Within r²SCAN, amorphous Co65B25Ta10 (remark: a learned potential made the glass) is found to have a harmonic heat capacity (500 K) of 0.395 J/(g K) and a harmonic heat capacity (600 K) of 0.402 J/(g K).
Within r²SCAN, amorphous W50N30Si20 (remark: a learned potential made the glass) is found to have a harmonic heat capacity (100 K) of 0.105 J/(g K), a harmonic heat capacity (150 K) of 0.141 J/(g K), a harmonic heat capacity (200 K) of 0.167 J/(g K), a harmonic heat capacity (250 K) of 0.185 J/(g K), a harmonic heat capacity (300 K) of 0.198 J/(g K) and a harmonic heat capacity (400 K) of 0.215 J/(g K).
Within r²SCAN, amorphous Fe70Co18B12 (remark: a learned potential made the glass) is found to have a harmonic heat capacity (500 K) of 0.466 J/(g K) and a harmonic heat capacity (600 K) of 0.473 J/(g K).
a-Si0.56Al0.3P0.14O1.92 was studied in r²SCAN+rVV10 (remark: a learned potential made the glass), where its harmonic heat capacity (100 K) equals 0.265 J/(g K), its harmonic heat capacity (150 K) equals 0.418 J/(g K), its harmonic heat capacity (200 K) equals 0.547 J/(g K), its harmonic heat capacity (250 K) equals 0.655 J/(g K), its harmonic heat capacity (300 K) equals 0.745 J/(g K) and its harmonic heat capacity (400 K) equals 0.882 J/(g K).
amorphous boron-nitrogen (70 at.% B and 30 at.% N, mass density 2.633 g cm⁻³) was studied in r²SCAN+rVV10 (remark: a learned potential made the glass), where its harmonic heat capacity (100 K) equals 0.134 J/(g K), its harmonic heat capacity (150 K) equals 0.323 J/(g K), its harmonic heat capacity (200 K) equals 0.541 J/(g K), its harmonic heat capacity (250 K) equals 0.757 J/(g K), its harmonic heat capacity (300 K) equals 0.952 J/(g K) and its harmonic heat capacity (400 K) equals 1.26 J/(g K).
a-Se0.69Ge0.17Sn0.14 was studied in r²SCAN+rVV10 (remark: a learned potential made the glass), where its harmonic heat capacity (500 K) equals 0.293 J/(g K) and its harmonic heat capacity (600 K) equals 0.295 J/(g K).
a-Ta0.78Ti0.17Si0.05Ox was studied in r²SCAN+rVV10 (remark: a learned potential made the glass), where its harmonic heat capacity (500 K) equals 0.391 J/(g K) and its harmonic heat capacity (600 K) equals 0.406 J/(g K).
Within r²SCAN+rVV10, amorphous silicon calcium oxynitride (Si0.94Ca0.06O0.739N0.801) (remark: a learned potential made the glass) is found to have a harmonic heat capacity (100 K) of 0.200 J/(g K), a harmonic heat capacity (150 K) of 0.351 J/(g K), a harmonic heat capacity (200 K) of 0.487 J/(g K), a harmonic heat capacity (250 K) of 0.604 J/(g K), a harmonic heat capacity (300 K) of 0.703 J/(g K) and a harmonic heat capacity (400 K) of 0.852 J/(g K).
a-Ta0.65Ga0.35O2.15 was studied in r²SCAN+rVV10 (remark: a learned potential made the glass), where its harmonic heat capacity (100 K) equals 0.145 J/(g K), its harmonic heat capacity (150 K) equals 0.210 J/(g K), its harmonic heat capacity (200 K) equals 0.261 J/(g K), its harmonic heat capacity (250 K) equals 0.299 J/(g K), its harmonic heat capacity (300 K) equals 0.328 J/(g K) and its harmonic heat capacity (400 K) equals 0.367 J/(g K).
Within r²SCAN+rVV10, a-In0.46Sn0.31Si0.17Ge0.06O1.77 (remark: a learned potential made the glass) is found to have a harmonic heat capacity (500 K) of 0.476 J/(g K) and a harmonic heat capacity (600 K) of 0.494 J/(g K).
a-Si0.75P0.25O2.12 was studied in r²SCAN+rVV10 (remark: a learned potential made the glass), where its harmonic heat capacity (100 K) equals 0.266 J/(g K), its harmonic heat capacity (150 K) equals 0.413 J/(g K), its harmonic heat capacity (200 K) equals 0.537 J/(g K), its harmonic heat capacity (250 K) equals 0.642 J/(g K), its harmonic heat capacity (300 K) equals 0.731 J/(g K) and its harmonic heat capacity (400 K) equals 0.868 J/(g K).
Within r²SCAN+rVV10, a-Al0.69Zr0.16Ti0.1Hf0.05O1.66 (remark: a learned potential made the glass) is found to have a harmonic heat capacity (500 K) of 0.770 J/(g K) and a harmonic heat capacity (600 K) of 0.806 J/(g K).
a-In0.61Al0.39Ox was studied in r²SCAN+rVV10 (remark: a learned potential made the glass), where its harmonic heat capacity (100 K) equals 0.178 J/(g K), its harmonic heat capacity (150 K) equals 0.268 J/(g K), its harmonic heat capacity (200 K) equals 0.342 J/(g K), its harmonic heat capacity (250 K) equals 0.398 J/(g K), its harmonic heat capacity (300 K) equals 0.440 J/(g K) and its harmonic heat capacity (400 K) equals 0.494 J/(g K).
a-Te0.52Ge0.3Sb0.18 was studied in r²SCAN+rVV10 (remark: a learned potential made the glass), where its harmonic heat capacity (500 K) equals 0.224 J/(g K) and its harmonic heat capacity (600 K) equals 0.225 J/(g K).
a-La0.51Zr0.42Ge0.07O1.75 was studied in r²SCAN+rVV10 (remark: a learned potential made the glass), where its harmonic heat capacity (100 K) equals 0.177 J/(g K), its harmonic heat capacity (150 K) equals 0.258 J/(g K), its harmonic heat capacity (200 K) equals 0.317 J/(g K), its harmonic heat capacity (250 K) equals 0.357 J/(g K), its harmonic heat capacity (300 K) equals 0.386 J/(g K) and its harmonic heat capacity (400 K) equals 0.421 J/(g K).
Within r²SCAN+rVV10, amorphous indium tin gallium oxide (Sn/(In+Sn+Ga) = 0.4, Ga/(In+Sn+Ga) = 0.19) (remark: a learned potential made the glass) is found to have a harmonic heat capacity (500 K) of 0.448 J/(g K) and a harmonic heat capacity (600 K) of 0.462 J/(g K).